Simulation summary

formula  space group  system  functional  result
Ni20AlB14  Fm-3m  (100) surface, no spin  r2SCAN  work function 5.4 eV
CaCd7Zn8Te12Se4  P1  nonmagnetic calculation  HSEsol  formation energy -0.7 eV/atom